DFT results

Compound & System & Method & Remark & Thermochemical threshold energy at 0 K [eV] \\
\hline
gas-phase dissociative ionization e⁻ + AlF3(SMe2) → AlF2(SMe2)⁺ + F + 2 e⁻ & - & B2GP-PLYP-D3(BJ)//ωB97X-D3(BJ) & not checked against measurements & 13.07 \\
gas-phase electron-impact dissociative ionization e + GeBr4 → GeBr3⁺ + Br + 2e & - & PBE0-D3(BJ)//ωB97X-D3(BJ) & not checked against measurements & 11.16 \\
gas-phase dissociative ionization e⁻ + MoCpMe → MoMe⁺ + Cp + 2 e⁻ & - & B2GP-PLYP-D3(BJ)//ωB97X-D3(BJ) & not checked against measurements & 10.79 \\
the gas-phase dissociative ionization e⁻ + SiMe3(OAc) → SiMe2(OAc)⁺ + CH3 + 2 e⁻ & - & ωB97M-V//ωB97X-D3(BJ) & not checked against measurements & 9.13 \\
the gas-phase dissociative ionization e⁻ + Co(CO)2(NO)(NCMe) → Co(CO)(NO)(NCMe)⁺ + CO + 2 e⁻ & NCMe: acetonitrile & ωB97M-V//ωB97X-D3(BJ) & not checked against measurements; far from the other functionals; spin-contaminated & 7.23 \\
the gas-phase dissociative electron attachment e⁻ + AlMe(OH)2 → Al(OH)2⁻ + CH3 & - & ωB97M-V//ωB97X-D3(BJ) & not checked against measurements & 2.20 \\
the gas-phase dissociative electron attachment e⁻ + Si(NMe2)2(OiPr) → Si(NMe2)(OiPr) + NMe2⁻ & - & PBE0-D3(BJ)//ωB97X-D3(BJ) & not checked against measurements & 1.51 \\
gas-phase dissociative ionization e⁻ + Te(OH)(OMe) → Te(OH)⁺ + OCH3 + 2 e⁻ & - & ωB97M-V//ωB97X-D3(BJ) & not checked against measurements & 10.90 \\
the gas-phase dissociative ionization e⁻ + AlCl2(OEt) → AlCl(OEt)⁺ + Cl + 2 e⁻ & - & CCSD(T)//ωB97X-D3(BJ) & not checked against measurements & 12.26 \\
gas-phase dissociative ionization e⁻ + SnH2(thf) → SnH2⁺ (as loosely held pieces) + THF + 2 e⁻ & thf: tetrahydrofuran & r2SCAN-D4//ωB97X-D3(BJ) & not checked against measurements & 8.57 \\
dissociative electron capture by gaseous SnO(OH)2 to give Sn(OH)2⁻ and atomic oxygen & - & CCSD(T)//ωB97X-D3(BJ) & not checked against measurements & 1.96 \\
the gas-phase ion-pair formation e⁻ + TaCl4(OPh) → TaCl3(OPh)⁺ + Cl⁻ + e⁻ & - & ωB97M-V//ωB97X-D3(BJ) & not checked against measurements & 6.73 \\
gas-phase EI fragmentation pathway Ir(CO)(PH3) + e⁻ → [Ir(PH3)]⁺ + CO + 2e⁻ & - & B2GP-PLYP-D3(BJ)//ωB97X-D3(BJ) & not checked against measurements & 9.99 \\
the gas-phase dissociative electron attachment e⁻ + Nb(O)Me2 → Nb(O)Me⁻ + CH3 & - & CCSD(T)//ωB97X-D3(BJ) & not checked against measurements; some of this molecule's thresholds have a large triples correction; a ground state's spin is unsure & 1.97 \\
dissociative electron capture by gaseous MoFCl3 to give MoFCl2⁻ and atomic chlorine & - & B2GP-PLYP-D3(BJ)//ωB97X-D3(BJ) & not checked against measurements & 1.35 \\
gas-phase dissociative ionization e⁻ + ZnCpEt → ZnCp + C2H5⁺ + 2 e⁻ & - & PBE0-D3(BJ)//ωB97X-D3(BJ) & not checked against measurements & 10.86 \\